Computed values

When the (11-2) surface of Tc4N in C2/m is calculated with DFT-r2SCAN, the vacuum work function is 4.61 eV.
We ran r²SCAN+rVV10 on the (111) surface of rock-salt HgO in Fm-3m and found that its vacuum work function is 5.89 eV.
When the (113) face of orthorhombic V5B6 in Pmma is calculated with DFT-r2SCAN, the vacuum work function is 4.65 eV.
When the (10-17) surface of TiW2B6 in R-3m is calculated with DFT-r2SCAN, the vacuum work function is 4.81 eV.
We ran DFT-r2SCAN on the (310) face of tetragonal Ta3W2SiB2 in I4cm and found that its vacuum work function is 4.33 eV.
When the (10-11) face of hexagonal ErIr3B2 in P6/mmm is calculated with DFT-r2SCAN, the vacuum work function is 4.32 eV.
We ran DFT-r2SCAN on the (001) face of tetragonal Mg2TaIr2 in I4/mmm and found that its vacuum work function is 3.37 eV.
We ran DFT-r2SCAN on the (110) face of cubic Sc6Tl2O in Fm-3m and found that its vacuum work function is 3.45 eV.
When the (10-10) face of hexagonal Zr3W2GaC4 in P63/mmc is calculated with DFT-r2SCAN, the vacuum work function is 3.61 eV.
When the (112) face of tetragonal Ir4Be3Si in I4/mmm is calculated with DFT-r2SCAN, the vacuum work function is 4.85 eV.
We ran DFT-r2SCAN on the (210) face of tetragonal Ti3P in P42/n and found that its vacuum work function is 3.68 eV.
We ran DFT-r2SCAN on the (02-23) face of trigonal V4N in P3121 and found that its vacuum work function is 4.33 eV.